First-principles data

V6PtIn intermetallic (Pm-3), Au dopant on a Pt site, 1 in 4 / r2SCAN / energy of substitution 1.61 eV
Y2PtAl6Ge4 (R-3m), neutral Ge-on-Al antisite (next to 3 Ge and 1 Pt), 52-atom cell, from the pure elements / r2SCAN / energy of formation 1.40 eV
CsCl-type VRu, (110) slab, 6.3 Å film / HSE06 (remark: doubtful: it includes the strain energy of another functional's geometry) / γ_surf 2.41 J/m2
barium ruthenium iron oxide (Ba2RuFeO6) (Fm-3m), Mn dopant on a Fe site, 1 in 4 / PBEsol (remark: not the ground state; doubtful) / density of states N(E) averaged over approximately E_F ± 0.4 eV 0.550 states/eV per atom / spin polarization near the Fermi level 42.54 % / net spin magnetisation per cell 24.28 Bohr magnetons
zirconium titanium tin sulfide (ZrTi2Sn2S10) (P3m1), P dopant on a S site (site 6 of 10), 1 in 30 / r2SCAN+D3(BJ) / calculated largest energy gap near the Fermi level 0.286 eV / calculated HOMO-LUMO gap 0.000 eV
ZrNbV4Ir2 intermetallic (Pm) / MS1 (remark: doubtful: it includes the strain energy of another functional's geometry) / ΔH_f -0.44 eV per atom
CsTlF2 (C2/m), (001) surface, 10.8 Å film / r2SCAN / γ_surf 0.35 J/m2
CrOF3 (P41) / r2SCAN / largest atomic spin magnetic moment 0.927 Bohr magnetons
Fe2Ni3Cu (P4/mmm) / SevenNet-0 (machine-learned potential) / mean atomic volume 11.4 A^3/atom
Sc3CF3 (R-3), sheet, 2 layers / optB88-vdW / work function Φ 3.80 eV
Hf3S (I-4) / AM05 / density of states N(E) averaged over approximately E_F ± 0.4 eV 0.692 states/eV per atom
SrMg2Bi2 (C2/m), (100) surface, 9.8 Å film / r2SCAN / γ_surf 0.72 J/m2
ZrTe2 (C2/m), (010) surface, 11.6 Å film / optB88-vdW / density of states N(E) averaged over approximately E_F ± 0.2 eV 0.316 states/eV per atom
Hf6Si2P (P-62m), (10-10) slab, 18.6 Å film / PBEsol / work function Φ 3.99 eV
Mg3HfAu4 intermetallic (P4/mmm) / PBEsol / density of states N(E) averaged over approximately E_F ± 0.2 eV 0.484 states/eV per atom
H4MnPO5F (P-1), neutral H vacancy (site 3 of 4), 24-atom cell / r2SCAN+rVV10 / mean radial displacement of the defect's first coordination shell (positive outward) 0.185 Å / largest displacement of a host atom 0.364 Å
Ti4CoNi3 intermetallic (Amm2) / HSE06 (remark: doubtful: it includes the strain energy of another functional's geometry) / E_mix (ref. TiCo and TiNi, both Cmcm) 16.94 meV/atom
monoclinic ZrO2, (110) slab, 7.3 Å film / optB88-vdW / E_vac − E_VBM 6.35 eV
Hf2In5 intermetallic, (100) slab, about 10 Å thick, with Tl for the outermost In / v2-sregTM / density of states N(E) averaged over approximately E_F ± 0.2 eV 0.728 states/eV per atom
CdI2-type SiS2 (P-3m1), Se substituting for S, 1 in 36 / PET-MAD-S 1.6+D3(BJ) (machine-learned potential) / energy of substitution 0.58 eV
cerium cobalt antimonide (CeCoSb2) (P4/nmm), (100) slab, 4.3 Å film / PBEsol / work function Φ 4.12 eV
Cd4SeTe2S (Pm) / TASK / hole eff. mass (directional harmonic avg.) 0.313 m0
CaAu2Zn5 intermetallic (Immm) / r2SCAN / ΔH_f -0.33 eV per atom
barium iridium rhodium phosphide (BaIrRhP2) (I-4m2), neutral Ir vacancy, 25-atom cell / HSE12s / density of states N(E) averaged over approximately E_F ± 0.4 eV 0.429 states/eV per atom